Calculated properties

| Compound | Symmetry | Case | Theory | Calculated smallest direct gap [eV] |
|---|---|---|---|---|
| ScGa2Y3N6 | C2/m | on the lattice of ScGa2In3N6 | DFT (LDA) | 1.004 |